* gas-phase dissociation AlCl2(hfac)⁻ → AlCl2 + hfac⁻, hfac: hexafluoroacetylacetonato: ωB97M-V//ωB97X-D3(BJ) (remark: not checked against measurements) 0 K dissociation energy 4.85 eV
* amorphous SiO2 with 4.1 OH per nm², tetrakis(dimethylamido)titanium adsorbed on a full inhibitor layer of bis(dimethylamino)dimethylsilane (bound by SiMe2(NMe2)2 + H* → SiC4H12N* + C2H7N; 2.1 per nm²), 1.45 nm² cell: optB88-vdW//r2SCAN+rVV10 (remark: not checked against measurements; one patch of a glass that a learned potential made; the slab has a lower form) ΔE_ads for the molecularly adsorbed state (negative = stable) -0.97 eV